DFT results

Crystal & Case & Functional & Remark & net growth per cycle (GPC) of Ru at 100 °C [atoms/nm²] & net growth per cycle (GPC) of Ru at 200 °C [atoms/nm²] \\
\hline
thermal ALD of Ru on Ru(0001) from Ru(CH2CHCH2)2(cod), then H2O & doses: 10 Pa for 2 s then 100 Pa for 10 s, with 5 s purges, cod: 1,5-cyclooctadiene & a mean-field microkinetic model on optB88-vdW//rev-vdW-DF2 (worse than guessing on published processes) & this model missed its lab check; the model has no sink for the precursor's carbon, so any that stays limits growth; no growth of Ru, with solid C favoured; that may be false, as this functional puts deposition too far uphill & 0.00 & 0.00 \\